| Crystal | Symmetry | Case | Functional | Remark | Substitution energy [eV] |
|---|---|---|---|---|---|
| La₆Al₇ | R3̄m | La-site Y (Y_La) (16-fold site), 1 in 12 | LDA | doubtful: it includes the strain energy of another functional's geometry | 0.03 |
| NbMo₃Se₇Te | P1 | Mo-site W (W_Mo) (next to 5 Se and 1 Te), 1 in 6 | PET-OMAD-S (machine-learned potential) | doubtful: it includes the strain energy of another functional's geometry | 0.41 |
| Sc4SbTe3 | C2/m | Se substituting for Te (site 1 of 2), 1 in 18 | PBEsol | - | -0.75 |
| TaCoCuAl | P4mm | Fe substituting for Co, 1 in 8 | r²SCAN | - | 0.54 |
| Pd2In3 | P-3m1 | Hf substituting for Pd, 1 in 12 | WC | doubtful: it includes the strain energy of another functional's geometry | 1.86 |
| Mg₂YAu | F4̄3m | Y-site Sc (Sc_Y), 1 in 8 | r²SCAN | - | 0.13 |
| FeVO₄ | I4̄m2 | vanadium-site Sn (Sn_V), 1 in 4 | PBEsol | - | 5.55 |
| Ta₃Ru | Pm3̄n | Ru-site Pd (Pd_Ru), 1 in 8 | HSE06 | - | 0.29 |
| Ag₅Al₆ | C2/m | Al-site Cd (Cd_Al) (next to 2 Ag and 10 Al), 1 in 18 | PBEsol | doubtful | 0.51 |
| Ca₄LaY₃Te₈ | R3̄m | Te-site Br (Br_Te) (next to 3 Ca, 1 La and 2 Y), 1 in 16 | BEEF-vdW | doubtful: it includes the strain energy of another functional's geometry | 0.46 |
| NbMoS₃Se | Cm | Se-site Bi (Bi_Se) (next to 3 Mo), 1 in 6 | PET-OMat-S (machine-learned potential) | doubtful: it includes the strain energy of another functional's geometry | 1.66 |
| AlB2-type TiB₂ | - | Ti-site As (As_Ti), 1 in 8 | PBEsol | - | 7.44 |
| rhombohedral graphite (C) | R3̄m | substitutional P dopant (P_C), 1 in 64 | r²SCAN+rVV10 | - | 3.60 |
| KNaNb₂O₆ | Pm | K-site Sr (Sr_K), 1 in 4 | optB88-vdW | doubtful: it includes the strain energy of another functional's geometry | -2.40 |
| RbCu₂Br₃ | Cmcm | Br-site S (S_Br) (4-fold site), 1 in 12 | r²SCAN+D3(BJ) | - | 0.35 |
| A15 V3Ge | Pm-3n | Ca substituting for V, 1 in 24 | r²SCAN+SOC | doubtful: it includes the strain energy of another functional's geometry | 3.34 |
| CdHg₄Zn₃Te₈ | Cm | Hg-site Ga (Ga_Hg) (site 1 of 4), 1 in 12 | optPBE-vdW | doubtful: it includes the strain energy of another functional's geometry | -0.28 |
| PbSnS2 | R3m | Ga substituting for Sn, 1 in 7 | rVV10 | - | 0.57 |
| TiRhPtAu | I4̄m2 | Au-site Li (Li_Au), 1 in 8 | MACE-MPA-0 (machine-learned potential) | - | -0.31 |
| Ba₂IrO₄ | I4/mmm | Ba-site Lu (Lu_Ba), 1 in 10 | MACE-MPA-0 (machine-learned potential) | - | -1.29 |
| ZrTiN₂ | P4mm | N-site S (S_N) (site 3 of 6), 1 in 24 | r²SCAN+SOC | - | 3.35 |
| M'-YTaO₄ | - | Y-site Pb (Pb_Y), 1 in 4 | LDA | doubtful: it includes the strain energy of another functional's geometry | 8.36 |
| 4H(a)-TaSe₂ | - | Ta-site Pd (Pd_Ta) (site 1 of 3), 1 in 16 | r²SCAN | doubtful: it includes the strain energy of another functional's geometry | 1.76 |
| YZrGe | I4/mmm | Ge-site As (As_Ge), 1 in 10 | AM05 | doubtful: it includes the strain energy of another functional's geometry | -0.91 |
| Nb₂CSi | P6₃/mmc | Nb-site vanadium, 1 in 16 | PBEsol | - | 0.30 |
| Nb₃Te₄ | P6₃/m | Nb-site Ag (Ag_Nb), 1 in 12 | PET-OMat-S (machine-learned potential) | - | 1.67 |
| RbSO₂H | C2/m | O-site Se (Se_O) (site 2 of 3), 1 in 16 | HSE06 | doubtful: the cell isn't fully relaxed | 3.46 |
| TaIrSi | Pnma | Ta-site Mo (Mo_Ta), 1 in 8 | PBEsol | - | 0.90 |
| Pt3Al | P4/mbm | Be substituting for Pt (site 3 of 3), 1 in 24 | PBEsol | - | -0.25 |
| InGa₃P₂As₂ | Pmm2 | In-site Sn (Sn_In) (next to 2 As and 2 P), 1 in 4 | SCAN | doubtful: it includes the strain energy of another functional's geometry | 1.47 |
| ScV₄Al₈ | I4/mmm | Al-site Ga (Ga_Al) (10-fold site), 1 in 16 | PBEsol | doubtful: it relaxed to a cell whose proportions differ from the given one's by over 8% | -0.12 |
| Sc₄AuGa₃ | P4/mmm | Au-site Li (Li_Au), 1 in 4 | r²SCAN+SOC | - | 1.22 |